Computed values

[r2SCAN+rVV10] α-cristobalite SiO₂(101) surface with 4.9 single silanol groups per nm², surface O atom (bonded to H and Si, and to Mo of the adsorbate; donating an H bond to O; 0.1 Å below the adsorbate-free surface's top heavy atom) beside the adsorbed product of the step O-MoCl4* + MeOH → O-MoCl3(OMe)* + HCl (earlier: MoCl5 binds at O-H and loses Cl as HCl), 0.61 nm⁻² coverage (remark: the product may have lower forms): bond length O-H = 0.98 Å, bond length O-Si = 1.68 Å, bond length O-Mo (to the adsorbate) = 2.35 Å, hydrogen-bond length from H to its acceptor (donated to O) = 1.94 Å